1. GaZrY (P4/nmm, No. 129): DFT (r2SCAN) Ga 4p PDOS per atom integrated over occupied states 2.6, band center ε_4p − EF of occupied Ga states -1.54 eV
2. Cu2GeTe2S (Imm2, No. 44): DFT (r2SCAN) Cu 3d PDOS per atom integrated over occupied states 9.7, band center ε_3d − EF of occupied Cu states -2.55 eV, Ge 4s PDOS per atom integrated over occupied states 1.5, band center ε_4s − EF of occupied Ge states -9.02 eV, Ge 4p PDOS per atom integrated over occupied states 2.2, Te 5s PDOS per atom integrated over occupied states 1.8
3. CaBaGeS4 (P21/m, No. 11): r²SCAN+rVV10 shifted to the HSE06 gap direct optical absorption onset E_onset at 1 μm⁻¹ 3.66 eV, calculated absorption onset relative to the band gap 0.22 eV, direct optical absorption onset E_onset at 10 μm⁻¹ 4.53 eV, direct-transition absorption coefficient α(589 nm) 0.00 per μm, ideal PCE at 0.5 μm absorber thickness (direct transitions only) 0.5 %
4. Cu2AgRbI4 (I222, No. 23): r²SCAN+rVV10 shifted to the HSE06 gap refractive index at 589 nm for light polarized along a 2.21, refractive index nb at 589 nm 2.10, index of refraction for c-polarized light (589 nm) 2.08